DFT results

the gas-phase dissociation SnMe2Et → SnMe2 + C2H5 was studied in ωB97M-V//ωB97X-D3(BJ) (remark: not checked against measurements), where its dissociation energy at 0 K equals 1.47 eV.